Relaxed structures from a DFT study of Ti on Ge's site at the perfect screw dislocation in Ge (Fd-3m)

They can include metastable forms and reference structures, such as a clean host or a free molecule. Learned potentials proposed many of the starting structures, and made any amorphous part.

The defect in the dipole's cell (Ge575Ti), relaxed in r2SCAN:
576
Lattice="21.2816 -19.7002 2.0054 20.7081 19.7002 -2.014 0 0 16.0607" pbc="T T T"
Ge 30.179 10.268 -1.014
Ge 27.842 9.505 -0.793
Ge 13.87 6.903 -0.654
Ge 13.872 9.362 -0.718
Ge 25.529 6.234 -0.599
Ge 16.189 10.207 -0.582
Ge 23.179 10.287 -0.576
Ge 25.488 13.595 -0.614
Ge 18.562 6.139 -0.489
Ge 20.876 6.984 -0.483
Ge 20.861 9.444 -0.527
Ge 16.184 12.668 -0.547
Ge 23.168 12.749 -0.52
Ge 18.499 13.509 -0.474
Ge 18.601 3.682 -0.34
Ge 18.47 15.968 -0.337
Ge 20.777 16.823 -0.316
Ge 20.707 19.278 -0.058
Ge 16.465 0.384 -0.021
Ge 23.447 0.44 0.047
Ge 40.797 0.404 0.002
Ge 14.205 -0.47 0.056
Ge 5.834 0.471 0.085
Ge 30.004 0.59 0.203
Ge 21.096 -2.856 0.286
Ge 14.125 -2.932 0.379
Ge 5.713 2.918 0.375
Ge 36.064 3.63 0.389
Ge 25.74 -3.655 0.453
Ge 33.744 2.771 0.51
Ge 8.047 3.666 0.634
Ge 11.833 -6.286 0.746
Ge 11.845 -3.868 0.669
Ge 28.033 -2.743 0.672
Ge 8.046 6.144 0.74
Ge 30.458 -6.978 0.889
Ge 31.368 7.002 0.859
Ge 31.371 9.456 0.941
Ge 30.461 -9.446 0.964
Ge 10.36 9.414 1.022
Ge 9.478 -6.974 1.078
Ge 10.361 6.947 1.099
Ge 32.768 -6.166 1.24
Ge 28.967 3.931 1.244
Ge 29.019 6.334 1.183
Ge 12.695 10.193 1.243
Ge 32.759 -3.684 1.342
Ge 26.68 10.297 1.273
Ge 26.676 12.765 1.34
Ge 7.065 -2.772 1.437
Ge 12.761 2.799 1.409
Ge 15.056 6.108 1.402
Ge 24.367 7.008 1.439
Ge 17.364 9.403 1.442
Ge 24.356 9.471 1.413
Ge 15.007 13.486 1.448
Ge 26.725 2.899 1.456
Ge 22.051 6.165 1.529
Ge 17.376 6.944 1.491
Ge 19.681 10.245 1.48
Ge 19.667 12.704 1.527
Ge 21.981 13.548 1.513
Ge 4.749 -3.637 1.559
Ge 35.091 -2.931 1.592
Ge 15.079 3.647 1.554
Ge 10.762 -0.564 1.678
Ge 19.783 2.859 1.701
Ge 22.091 3.704 1.667
Ge 21.946 16.005 1.66
Ge 34.945 -0.483 1.882
Ti 27.367 0.453 1.928
Ge 17.572 -0.447 2.042
Ge 2.283 0.438 1.986
Ge 12.981 0.372 1.969
Ge 19.881 0.405 1.989
Ge 37.274 0.375 1.985
Ge 6.974 -0.339 2.116
Ge 24.827 -0.33 2.075
Ge 20.031 -16.841 2.271
Ge 22.339 -15.987 2.296
Ge 22.278 -3.677 2.328
Ge 17.611 -2.903 2.286
Ge 37.241 2.824 2.348
Ge 22.315 -13.529 2.434
Ge 19.969 -6.99 2.447
Ge 15.302 -3.746 2.387
Ge 24.585 -2.797 2.401
Ge 4.541 3.736 2.389
Ge 17.654 -12.76 2.473
Ge 24.632 -12.692 2.515
Ge 17.651 -10.297 2.528
Ge 19.97 -9.453 2.488
Ge 15.312 -6.202 2.525
Ge 22.287 -6.142 2.464
Ge 15.331 -13.601 2.561
Ge 24.63 -10.232 2.553
Ge 26.948 -6.938 2.64
Ge 10.63 -2.889 2.615
Ge 32.523 3.637 2.642
Ge 12.995 -9.479 2.73
Ge 26.948 -9.394 2.698
Ge 12.999 -7.032 2.74
Ge 29.288 -6.157 2.84
Ge 29.305 -3.686 2.768
Ge 29.92 0.588 2.832
Ge 9.203 3.005 2.768
Ge 32.535 6.111 2.789
Ge 30.178 10.272 3.008
Ge 9.105 0.596 3.051
Ge 33.975 -7.052 3.243
Ge 8.302 -6.124 3.158
Ge 30.159 3.005 3.151
Ge 11.552 6.111 3.178
Ge 8.318 -3.65 3.281
Ge 11.556 3.641 3.319
Ge 27.852 7.025 3.262
Ge 13.864 9.399 3.304
Ge 27.846 9.486 3.26
Ge 31.601 -2.901 3.376
Ge 25.542 6.171 3.432
Ge 13.875 6.932 3.367
Ge 16.189 10.216 3.433
Ge 23.174 10.278 3.434
Ge 25.483 13.581 3.389
Ge 25.573 3.694 3.515
Ge 18.553 6.131 3.522
Ge 20.87 6.975 3.524
Ge 20.857 9.435 3.484
Ge 16.177 12.675 3.467
Ge 23.165 12.739 3.49
Ge 18.492 13.518 3.542
Ge 36.272 -3.755 3.591
Ge 3.542 -2.835 3.628
Ge 16.274 2.82 3.619
Ge 38.58 -2.911 3.692
Ge 23.263 2.867 3.689
Ge 18.588 3.671 3.664
Ge 18.463 15.978 3.681
Ge 20.77 16.828 3.703
Ge 38.516 -0.453 3.932
Ge 23.397 0.405 3.941
Ge 3.375 -0.392 3.983
Ge 21.081 -0.424 4.005
Ge 16.329 0.374 3.99
Ge 33.863 0.373 3.996
Ge 40.821 0.401 3.986
Ge 20.683 19.281 3.984
Ge 27.682 -0.724 4.064
Ge 14.006 -0.486 4.102
Ge 5.635 0.458 4.067
Ge 23.516 -16.81 4.275
Ge 18.85 -16.03 4.313
Ge 18.777 -3.728 4.311
Ge 21.084 -2.877 4.292
Ge 31.61 -0.559 4.266
Ge 18.797 -6.187 4.447
Ge 14.121 -2.934 4.391
Ge 5.711 2.92 4.393
Ge 36.05 3.642 4.419
Ge 18.825 -13.57 4.459
Ge 25.804 -13.508 4.526
Ge 21.142 -12.728 4.452
Ge 21.134 -10.268 4.499
Ge 23.453 -9.435 4.546
Ge 16.481 -7.027 4.52
Ge 23.442 -6.976 4.5
Ge 25.743 -3.703 4.463
Ge 14.158 -12.787 4.618
Ge 16.48 -9.487 4.552
Ge 25.763 -6.159 4.612
Ge 11.786 -3.682 4.645
Ge 33.724 2.807 4.558
Ge 28.128 -12.696 4.704
Ge 14.163 -10.33 4.687
Ge 28.128 -10.24 4.724
Ge 11.786 -6.161 4.747
Ge 28.113 -3 4.739
Ge 7.992 3.854 4.691
Ge 8.002 6.273 4.773
Ge 30.465 -7.003 4.922
Ge 31.351 6.95 4.869
Ge 30.459 -9.462 4.982
Ge 10.366 9.418 5.044
Ge 31.355 9.418 4.951
Ge 9.47 -6.962 5.105
Ge 10.358 6.959 5.11
Ge 32.816 -6.297 5.239
Ge 29.038 6.137 5.217
Ge 32.83 -3.875 5.314
Ge 29.037 3.65 5.311
Ge 12.693 10.209 5.29
Ge 26.661 10.319 5.286
Ge 7.074 -2.815 5.418
Ge 15.053 6.092 5.414
Ge 24.359 6.998 5.441
Ge 24.35 9.464 5.421
Ge 26.658 12.775 5.359
Ge 12.769 2.762 5.455
Ge 22.044 6.162 5.536
Ge 17.374 6.937 5.505
Ge 17.363 9.4 5.455
Ge 19.682 10.243 5.491
Ge 19.67 12.705 5.537
Ge 15.012 13.487 5.473
Ge 21.987 13.552 5.523
Ge 4.754 -3.659 5.56
Ge 35.103 -2.937 5.602
Ge 26.712 2.875 5.558
Ge 15.087 3.624 5.57
Ge 9.074 0.548 5.694
Ge 19.768 2.856 5.705
Ge 22.077 3.701 5.667
Ge 21.955 16.012 5.67
Ge 35.127 -0.472 5.899
Ge 17.568 -0.454 5.995
Ge 6.856 -0.388 5.981
Ge 24.469 -0.406 6.047
Ge 19.862 0.4 5.952
Ge 26.784 0.427 5.989
Ge 37.399 0.375 5.99
Ge 12.863 0.327 6.129
Ge 2.278 0.435 6.054
Ge 20.036 -16.846 6.28
Ge 22.344 -15.998 6.306
Ge 22.25 -3.699 6.339
Ge 17.596 -2.909 6.289
Ge 22.32 -13.54 6.448
Ge 15.29 -3.757 6.404
Ge 24.563 -2.854 6.402
Ge 37.263 2.82 6.351
Ge 4.536 3.734 6.403
Ge 17.65 -12.758 6.492
Ge 24.636 -12.702 6.531
Ge 17.647 -10.298 6.546
Ge 19.965 -9.458 6.507
Ge 19.958 -6.999 6.467
Ge 15.305 -6.216 6.531
Ge 22.273 -6.158 6.482
Ge 15.33 -13.596 6.589
Ge 24.627 -10.246 6.57
Ge 9.205 2.871 6.637
Ge 12.978 -9.495 6.714
Ge 26.955 -9.443 6.713
Ge 12.982 -7.034 6.703
Ge 26.947 -6.984 6.662
Ge 32.497 3.643 6.696
Ge 29.309 -3.774 6.82
Ge 10.631 -3.018 6.779
Ge 32.519 6.117 6.818
Ge 29.284 -6.217 6.889
Ge 31.673 -0.619 6.938
Ge 30.172 10.253 7.016
Ge 10.735 -0.61 7.065
Ge 8.28 -6.122 7.183
Ge 31.638 -3.033 7.25
Ge 11.532 6.106 7.189
Ge 27.834 7.025 7.225
Ge 27.838 9.478 7.24
Ge 33.974 -7.033 7.31
Ge 8.278 -3.654 7.329
Ge 11.518 3.632 7.305
Ge 13.872 9.362 7.314
Ge 30.187 2.877 7.351
Ge 25.524 6.182 7.439
Ge 13.871 6.902 7.377
Ge 16.189 10.207 7.449
Ge 23.177 10.285 7.444
Ge 25.487 13.595 7.415
Ge 18.56 6.137 7.537
Ge 20.875 6.98 7.537
Ge 20.859 9.442 7.498
Ge 16.183 12.669 7.484
Ge 23.167 12.748 7.505
Ge 36.272 -3.756 7.606
Ge 3.562 -2.839 7.633
Ge 16.289 2.826 7.643
Ge 25.538 3.719 7.563
Ge 18.498 13.51 7.556
Ge 38.575 -2.908 7.718
Ge 23.227 2.885 7.704
Ge 18.596 3.679 7.681
Ge 18.469 15.969 7.694
Ge 20.775 16.825 7.714
Ge 33.816 0.319 7.866
Ge 38.502 -0.454 7.989
Ge 3.513 -0.391 8.005
Ge 20.964 -0.427 8.024
Ge 16.466 0.38 7.992
Ge 23.251 0.43 7.986
Ge 40.791 0.405 8.024
Ge 20.701 19.28 7.968
Ge 14.204 -0.473 8.077
Ge 27.848 -0.413 8.061
Ge 5.834 0.47 8.116
Ge 23.508 -16.808 8.301
Ge 18.861 -16.024 8.323
Ge 18.758 -3.729 8.323
Ge 21.063 -2.881 8.303
Ge 30.05 0.559 8.315
Ge 14.122 -2.936 8.406
Ge 5.713 2.918 8.407
Ge 36.062 3.624 8.42
Ge 18.833 -13.566 8.47
Ge 21.148 -12.724 8.463
Ge 21.139 -10.266 8.512
Ge 16.465 -7.03 8.538
Ge 23.448 -6.969 8.514
Ge 18.78 -6.188 8.462
Ge 25.746 -3.679 8.472
Ge 33.746 2.758 8.539
Ge 25.806 -13.509 8.552
Ge 14.143 -12.773 8.637
Ge 16.471 -9.489 8.569
Ge 23.457 -9.428 8.56
Ge 25.769 -6.14 8.619
Ge 14.144 -10.305 8.702
Ge 11.841 -3.874 8.698
Ge 28.065 -2.839 8.653
Ge 8.048 3.664 8.666
Ge 28.122 -12.679 8.774
Ge 28.126 -10.228 8.775
Ge 11.829 -6.294 8.775
Ge 8.048 6.142 8.774
Ge 31.347 6.976 8.895
Ge 30.468 -9.473 9.013
Ge 30.474 -7.016 8.953
Ge 31.358 9.437 8.973
Ge 9.474 -6.985 9.108
Ge 10.364 6.942 9.139
Ge 10.363 9.408 9.071
Ge 28.993 6.283 9.222
Ge 32.779 -6.177 9.273
Ge 28.98 3.862 9.294
Ge 12.698 10.191 9.279
Ge 26.677 10.295 9.298
Ge 32.783 -3.696 9.378
Ge 12.763 2.797 9.441
Ge 15.058 6.106 9.433
Ge 24.351 9.476 9.434
Ge 26.676 12.763 9.367
Ge 7.065 -2.773 9.466
Ge 17.379 6.941 9.521
Ge 24.356 7.016 9.455
Ge 17.365 9.402 9.472
Ge 19.682 10.243 9.508
Ge 15.01 13.484 9.483
Ge 21.98 13.549 9.539
Ge 4.748 -3.638 9.588
Ge 35.109 -2.937 9.625
Ge 26.703 2.919 9.581
Ge 15.083 3.644 9.585
Ge 22.042 6.171 9.556
Ge 19.667 12.703 9.556
Ge 10.769 -0.565 9.71
Ge 19.762 2.859 9.729
Ge 22.067 3.712 9.695
Ge 21.945 16.007 9.688
Ge 34.966 -0.487 9.899
Ge 26.611 0.456 9.92
Ge 24.362 -0.404 10.041
Ge 2.279 0.44 10.015
Ge 12.992 0.37 10
Ge 19.83 0.405 10.022
Ge 37.286 0.377 10.008
Ge 17.537 -0.453 10.074
Ge 6.975 -0.34 10.146
Ge 20.03 -16.84 10.299
Ge 22.338 -15.986 10.326
Ge 22.233 -3.702 10.35
Ge 17.599 -2.91 10.317
Ge 15.292 -3.753 10.418
Ge 24.537 -2.849 10.402
Ge 37.246 2.826 10.378
Ge 4.54 3.738 10.42
Ge 22.315 -13.528 10.465
Ge 17.651 -12.766 10.504
Ge 24.632 -12.69 10.546
Ge 19.963 -9.462 10.519
Ge 19.954 -7.002 10.478
Ge 22.268 -6.159 10.493
Ge 15.329 -13.607 10.591
Ge 17.645 -10.304 10.559
Ge 24.631 -10.23 10.585
Ge 15.303 -6.21 10.556
Ge 10.633 -2.89 10.645
Ge 26.949 -9.389 10.732
Ge 26.954 -6.932 10.675
Ge 32.543 3.647 10.675
Ge 12.985 -9.493 10.761
Ge 12.99 -7.043 10.77
Ge 29.309 -3.668 10.777
Ge 9.205 3.003 10.8
Ge 32.543 6.117 10.82
Ge 29.292 -6.141 10.876
Ge 30.103 0.605 10.936
Ge 30.177 10.275 11.037
Ge 9.108 0.593 11.081
Ge 8.302 -6.125 11.187
Ge 30.191 3.017 11.216
Ge 11.556 6.106 11.213
Ge 33.979 -7.055 11.281
Ge 8.319 -3.651 11.31
Ge 27.842 7.036 11.29
Ge 13.867 9.397 11.338
Ge 27.845 9.494 11.285
Ge 31.619 -2.896 11.399
Ge 11.56 3.636 11.353
Ge 13.878 6.93 11.4
Ge 25.483 13.584 11.415
Ge 25.519 6.221 11.46
Ge 20.856 9.437 11.514
Ge 16.192 10.214 11.465
Ge 23.172 10.285 11.459
Ge 16.179 12.674 11.501
Ge 23.164 12.744 11.516
Ge 36.275 -3.757 11.63
Ge 25.528 3.767 11.568
Ge 18.553 6.131 11.555
Ge 20.869 6.977 11.558
Ge 18.494 13.517 11.574
Ge 38.582 -2.91 11.727
Ge 3.541 -2.834 11.657
Ge 16.276 2.819 11.655
Ge 23.233 2.9 11.725
Ge 18.588 3.671 11.704
Ge 18.464 15.978 11.715
Ge 20.771 16.827 11.735
Ge 27.978 -0.363 11.808
Ge 38.519 -0.452 11.963
Ge 3.372 -0.391 12.011
Ge 16.334 0.375 12.04
Ge 23.27 0.446 12.026
Ge 33.953 0.374 12.036
Ge 40.823 0.402 12.017
Ge 20.683 19.28 12.016
Ge 14.01 -0.486 12.142
Ge 20.997 -0.419 12.058
Ge 5.634 0.458 12.096
Ge 23.516 -16.808 12.305
Ge 18.854 -16.027 12.344
Ge 18.769 -3.729 12.344
Ge 21.074 -2.874 12.326
Ge 31.738 -0.568 12.322
Ge 14.123 -2.934 12.425
Ge 5.711 2.92 12.422
Ge 18.829 -13.566 12.489
Ge 21.146 -12.721 12.483
Ge 21.14 -10.259 12.529
Ge 23.454 -6.954 12.527
Ge 18.793 -6.187 12.478
Ge 25.74 -3.639 12.477
Ge 36.06 3.649 12.45
Ge 25.805 -13.505 12.556
Ge 14.164 -12.782 12.648
Ge 16.48 -9.486 12.582
Ge 23.46 -9.417 12.576
Ge 16.478 -7.026 12.551
Ge 25.775 -6.109 12.633
Ge 28.053 -2.771 12.611
Ge 33.74 2.806 12.589
Ge 28.128 -12.692 12.735
Ge 14.165 -10.327 12.718
Ge 11.788 -3.681 12.677
Ge 7.993 3.855 12.72
Ge 28.129 -10.234 12.755
Ge 11.786 -6.16 12.778
Ge 8.003 6.274 12.802
Ge 31.359 6.966 12.895
Ge 30.454 -9.442 13.019
Ge 30.457 -6.974 12.96
Ge 31.361 9.432 12.981
Ge 9.47 -6.959 13.135
Ge 10.358 6.962 13.139
Ge 10.365 9.424 13.071
Ge 29.041 6.179 13.245
Ge 32.816 -6.294 13.274
Ge 29.04 3.705 13.334
Ge 12.693 10.211 13.321
Ge 26.66 10.331 13.312
Ge 32.815 -3.873 13.353
Ge 7.075 -2.814 13.447
Ge 15.056 6.091 13.447
Ge 26.659 12.783 13.386
Ge 12.773 2.759 13.489
Ge 17.376 6.937 13.54
Ge 24.348 7.035 13.474
Ge 17.366 9.4 13.487
Ge 24.344 9.489 13.451
Ge 19.685 10.243 13.524
Ge 15.01 13.486 13.506
Ge 4.755 -3.657 13.588
Ge 35.097 -2.938 13.638
Ge 26.703 2.974 13.574
Ge 15.089 3.624 13.606
Ge 22.043 6.174 13.576
Ge 19.672 12.704 13.568
Ge 21.99 13.55 13.555
Ge 9.075 0.548 13.723
Ge 26.77 0.521 13.711
Ge 19.773 2.859 13.748
Ge 22.077 3.714 13.721
Ge 21.958 16.011 13.701
Ge 35.166 -0.474 13.954
Ge 6.856 -0.387 14.01
Ge 24.491 -0.372 14.039
Ge 19.877 0.408 14.041
Ge 37.427 0.378 14.036
Ge 17.579 -0.448 14.057
Ge 2.279 0.436 14.084
Ge 12.865 0.327 14.167
Ge 20.039 -16.843 14.311
Ge 22.346 -15.994 14.336
Ge 17.605 -2.903 14.329
Ge 15.297 -3.752 14.439
Ge 22.258 -3.681 14.372
Ge 24.569 -2.822 14.428
Ge 37.268 2.824 14.384
Ge 4.537 3.737 14.432
Ge 22.324 -13.534 14.478
Ge 17.656 -12.751 14.522
Ge 19.971 -9.449 14.537
Ge 19.966 -6.989 14.497
Ge 22.282 -6.142 14.51
Ge 15.338 -13.589 14.619
Ge 24.64 -12.692 14.561
Ge 17.652 -10.291 14.576
Ge 24.632 -10.233 14.599
Ge 15.309 -6.21 14.564
Ge 12.983 -9.486 14.744
Ge 26.959 -9.419 14.738
Ge 12.986 -7.026 14.734
Ge 26.951 -6.952 14.68
Ge 9.204 2.871 14.665
Ge 32.5 3.651 14.721
Ge 29.234 -3.61 14.791
Ge 10.633 -3.016 14.809
Ge 32.526 6.128 14.842
Ge 29.26 -6.105 14.891
Ge 31.704 -0.608 14.962
Ge 10.734 -0.608 15.097
Ge 8.281 -6.117 15.213
Ge 11.532 6.106 15.216
Ge 33.971 -7.03 15.343
Ge 31.604 -3.013 15.276
Ge 11.516 3.632 15.334
Ge 27.841 7.062 15.254
Ge 8.28 -3.65 15.359
Ge 30.178 2.929 15.37
Ge 36.266 -3.756 15.64
Ge 25.542 3.793 15.585
Ge 3.564 -2.839 15.663
Ge 16.294 2.829 15.68
Ge 23.263 2.884 15.739
Ge 38.572 -2.909 15.751
Ge 27.779 -0.348 15.753
Ge 33.83 0.339 15.904
Ge 38.511 -0.455 16.035
Ge 3.514 -0.391 16.035
Ge 21.098 -0.397 16.084
Ge 23.509 -16.807 16.331
Ge 18.866 -16.02 16.355
Ge 18.784 -3.711 16.358
Ge 18.837 -13.562 16.501
Ge 21.151 -12.719 16.494
Ge 21.144 -10.26 16.542
Ge 23.456 -6.957 16.543
Ge 18.795 -6.173 16.493
Ge 25.807 -13.506 16.58
Ge 16.479 -9.48 16.599
Ge 23.461 -9.418 16.59
Ge 16.478 -7.019 16.568
Ge 25.777 -6.121 16.643
Ge 14.15 -12.764 16.666
Ge 14.151 -10.295 16.731
Ge 28.122 -12.672 16.8
Ge 28.125 -10.22 16.797
